Simulation summary

Crystal, System, Functional, Remark, Result
the gas-phase reaction SiCpF3 → SiCpF2 + F, -, PBE0-D3(BJ), -, "bond dissociation enthalpy at 298 K 648.7 kJ mol⁻¹; reaction entropy change at 298 K, 1 bar 149 J/(mol K)"
gas-phase reaction AsCl2(OtBu) → AsCl2 + OtBu, -, CCSD(T)//PBE0-D3(BJ), not checked against measurements, bond dissociation enthalpy at 298 K 307.9 kJ mol⁻¹
the gas-phase reaction BMe2(dmp) → BMe2 + dmp, dmp: 3-dimethylaminopropyl, ωB97M-V//PBE0-D3(BJ), not checked against measurements, bond dissociation enthalpy at 298 K 491.3 kJ mol⁻¹; reaction free energy at 298 K and 1 bar 417 kJ mol⁻¹; reaction free energy at 500 K and 1 bar 367 kJ mol⁻¹; reaction free energy at 700 K and 1 bar 317 kJ mol⁻¹
the gas-phase reaction GeCl3(OH) → GeCl3 + OH, -, r2SCAN-D4//PBE0-D3(BJ), not checked against measurements, bond dissociation enthalpy at 298 K 388.0 kJ mol⁻¹
gas-phase reaction Ir(EtCp)(CO)2 → Ir(EtCp)(CO) + CO, -, PBE0-D3(BJ), not checked against measurements; a ground state's spin is unsure, "bond dissociation enthalpy at 298 K 297.2 kJ mol⁻¹; reaction entropy change at 298 K, 1 bar 168 J/(mol K)"
the gas-phase reaction GaMe2(SiCl3) → GaMe2 + SiCl3, -, CCSD(T)//PBE0-D3(BJ), not checked against measurements, bond dissociation enthalpy at 298 K 306.5 kJ mol⁻¹
gas-phase reaction Ba(OtBu)2 → Ba(OtBu) + OtBu, -, PBE0-D3(BJ), not checked against measurements, "bond dissociation enthalpy at 298 K 374.0 kJ mol⁻¹; reaction entropy change at 298 K, 1 bar 146 J/(mol K)"
gas-phase reaction Ga(NiPr2)3 → Ga(NiPr2)2 + NiPr2, -, ωB97M(2)//PBE0-D3(BJ), not checked against measurements, bond dissociation enthalpy at 298 K 295.0 kJ mol⁻¹
gas-phase reaction WCl2(NMe2)4 → WCl(NMe2)4 + Cl, -, ωB97M(2)//PBE0-D3(BJ), the functionals disagree widely, bond dissociation enthalpy at 298 K 313.5 kJ mol⁻¹
gas-phase reaction CoCp(CO)(PEt3) → CoCp(CO) + PEt3, -, ωB97M-V//PBE0-D3(BJ), "this method missed its lab check; unsure, as CCSD(T) disagrees", bond dissociation enthalpy at 298 K 132.3 kJ mol⁻¹; reaction free energy at 298 K and 1 bar 70 kJ mol⁻¹; reaction free energy at 500 K and 1 bar 26 kJ mol⁻¹; reaction free energy at 700 K and 1 bar -17 kJ mol⁻¹
gas-phase reaction HfF4(SMe2) → HfF4 + Me2S, -, r2SCAN-D4//PBE0-D3(BJ), not checked against measurements, bond dissociation enthalpy at 298 K 74.5 kJ mol⁻¹
gas-phase reaction SbCl2(NiPr2) → SbCl2 + NiPr2, -, CCSD(T)//PBE0-D3(BJ), not checked against measurements, bond dissociation enthalpy at 298 K 239.2 kJ mol⁻¹
gas-phase reaction AlMe2Br → AlMeBr + Me, -, ωB97M(2)//PBE0-D3(BJ), not checked against measurements, bond dissociation enthalpy at 298 K 349.1 kJ mol⁻¹
gas-phase reaction Ga(OtBu)3 → Ga(OtBu)2 + OtBu, -, ωB97M(2)//PBE0-D3(BJ), not checked against measurements, bond dissociation enthalpy at 298 K 391.6 kJ mol⁻¹
gas-phase reaction WCl2(NMe2)4 → WCl2(NMe2)3 + NMe2, -, r2SCAN-D4//PBE0-D3(BJ), not checked against measurements, bond dissociation enthalpy at 298 K 192.8 kJ mol⁻¹
gas-phase reaction RhCp(CO)(NMe3) → RhCp(NMe3) + CO, -, ωB97M(2)//PBE0-D3(BJ), not checked against measurements, bond dissociation enthalpy at 298 K 238.0 kJ mol⁻¹
gas-phase reaction TiCp2(NMe2)2 → TiCp2(NMe2) + NMe2, -, r2SCAN-D4//PBE0-D3(BJ), not checked against measurements, bond dissociation enthalpy at 298 K 178.0 kJ mol⁻¹
gas-phase reaction MoOCl3 → MoOCl2 + Cl, -, PBE0-D3(BJ), -, "bond dissociation enthalpy at 298 K 325.8 kJ mol⁻¹; reaction entropy change at 298 K, 1 bar 128 J/(mol K)"
gas-phase reaction TaCl5(PMe3) → TaCl5 + PMe3, -, PBE0-D3(BJ), not checked against measurements, "bond dissociation enthalpy at 298 K 139.2 kJ mol⁻¹; reaction entropy change at 298 K, 1 bar 158 J/(mol K)"
the gas-phase reaction Co(CO)2(NO)(NCMe) → Co(CO)(NO)(NCMe) + CO, NCMe: acetonitrile, r2SCAN-D4//PBE0-D3(BJ), this method missed its lab check; the functionals disagree widely; the program warned about an electronic state, bond dissociation enthalpy at 298 K 165.3 kJ mol⁻¹
the gas-phase reaction W(CO)5(SMe2) → W(CO)5 + Me2S, -, PBE0-D3(BJ), this method missed its lab check, "bond dissociation enthalpy at 298 K 159.6 kJ mol⁻¹; reaction entropy change at 298 K, 1 bar 165 J/(mol K)"
gas-phase reaction Co(iPrCp)2 → Co(iPrCp) + iPrCp, -, r2SCAN-D4//PBE0-D3(BJ), not checked against measurements; a ground state's spin is unsure, bond dissociation enthalpy at 298 K 392.6 kJ mol⁻¹
gas-phase reaction Cu(acac)(PMe3) → Cu(acac) + PMe3, acac: acetylacetonato, PBE0-D3(BJ), this method missed its lab check, "bond dissociation enthalpy at 298 K 177.7 kJ mol⁻¹; reaction entropy change at 298 K, 1 bar 146 J/(mol K)"
gas-phase reaction Ga(iPr)Cl2 → GaCl2 + iPr, -, CCSD(T)//PBE0-D3(BJ), not checked against measurements, bond dissociation enthalpy at 298 K 291.9 kJ mol⁻¹
gas-phase reaction SbH2(NHMe) → SbH2 + NHMe, -, ωB97M-V//PBE0-D3(BJ), not checked against measurements, bond dissociation enthalpy at 298 K 226.4 kJ mol⁻¹; reaction free energy at 298 K and 1 bar 178 kJ mol⁻¹; reaction free energy at 500 K and 1 bar 145 kJ mol⁻¹; reaction free energy at 700 K and 1 bar 113 kJ mol⁻¹
the gas-phase reaction MgPh2 → MgPh + Ph, -, r2SCAN-D4//PBE0-D3(BJ), not checked against measurements, bond dissociation enthalpy at 298 K 270.3 kJ mol⁻¹
gas-phase reaction InHCl2 → InHCl + Cl, -, ωB97M(2)//PBE0-D3(BJ), not checked against measurements, bond dissociation enthalpy at 298 K 384.9 kJ mol⁻¹
the gas-phase reaction Al(Me-amd)3 → Al(Me-amd)2 + Me-amd, "Me-amd: N,N'-dimethylacetamidinato", r2SCAN-D4//PBE0-D3(BJ), not checked against measurements, bond dissociation enthalpy at 298 K 429.7 kJ mol⁻¹
gas-phase reaction PtCl2 → PtCl + Cl, -, ωB97M(2)//PBE0-D3(BJ), not checked against measurements; spin-orbit coupling is treated only roughly; the program warned about an electronic state, bond dissociation enthalpy at 298 K 338.7 kJ mol⁻¹
gas-phase reaction HfCpCl3 → HfCl3 + Cp, -, ωB97M-V//PBE0-D3(BJ), not checked against measurements, bond dissociation enthalpy at 298 K 436.1 kJ mol⁻¹; reaction free energy at 298 K and 1 bar 372 kJ mol⁻¹; reaction free energy at 500 K and 1 bar 330 kJ mol⁻¹; reaction free energy at 700 K and 1 bar 288 kJ mol⁻¹
the gas-phase reaction Ge(NH2)(NMe2)3 → Ge(NMe2)3 + NH2, -, r2SCAN-D4//PBE0-D3(BJ), not checked against measurements, bond dissociation enthalpy at 298 K 319.5 kJ mol⁻¹
gas-phase reaction PCl2(OEt) → PCl2 + OEt, -, ωB97M(2)//PBE0-D3(BJ), not checked against measurements, bond dissociation enthalpy at 298 K 372.3 kJ mol⁻¹